DFT results

Calculations on Na<sub>2</sub>TlBi in Fm-3m with r²SCAN+rVV10 yield a G of 21 GPa and a Young's modulus of 50 GPa.

With DFT (r2SCAN), we obtain for CuAl<sub>5</sub>S<sub>8</sub> thiospinel an ε<sub>∞</sub> (r2SCAN) of 6.12.